DFT results

With r2SCAN+rVV10, we obtain for a surface Ga atom (bonded to 3 O, and to Zn of the adsorbate; 0.1 Å below the adsorbate-free surface's top heavy atom) beside reacted ZnEt2 (split into C2H5Zn (on Ga and O) and C2H5 (on Ga)) on clean β-Ga2O3(010) surface (at a coverage of 0.73/nm²) (remark: the surface is metastable, as it has a lower form; other products may be lower) a length of the shortest gallium–oxygen bond of 1.76 Å, a largest bond length d(Ga–O) of 1.89 Å and a Ga(surface)-Zn(adsorbate) bond distance of 2.64 Å.